Calculated properties

Calculations on the reaction [Ag(CH$_{2}$N$_{5}$)(H$_{2}$O)](aq) ⇌ [Ag(CH$_{2}$N$_{5}$)(OH)]⁻(aq) + H⁺(aq) (ligand, in any protonation state: 5-aminotetrazolate) with r2SCAN-D4/SMD//B3LYP-D4 with 12 explicit outer waters (remark: the same calculation in ωB97M-V/SMD missed its lab check; the method's mean absolute error on like measurements is 2.6 log units) yield a pKa at 25 °C of 6.9.

With ωB97M-V/SMD//B3LYP-D4 with no outer waters and a literature proton hydration energy, we obtain for the deprotonation of [B(C$_{6}$H$_{6}$O$_{7}$)(OH)(H$_{2}$O)] in water to give [B(C$_{6}$H$_{5}$O$_{7}$)(OH)]⁻, H$_{2}$O and H⁺ (ligand, in any protonation state: citrate) (remark: this method missed its lab check; the method's mean absolute error on like measurements is 4.1 log units) a pKa at 25 °C of -6.1 and a standard Gibbs energy of reaction at 25 °C of -34.7 kJ/mol.